First-principles data

Within r2SCAN on HSE06 geometries, Ti on Hf's site next to Zr on Hf's site in HfO2 (Pca21) (charge -2, spin 1, about C1 symmetry, nucleus: Hf with 7 O at 2.06 to 2.22 Å, 3.45 Å from the atom with the most spin) (remark: hardly checked against measurements for such a metal; the electron may be partly the host's own; the isotropic part lacks core polarization) is found to have an isotropic ¹⁷⁷Hf hyperfine coupling a of 3.47 MHz and an axial ¹⁷⁷Hf hyperfine coupling b (A∥ = a + 2b) of -0.17 MHz.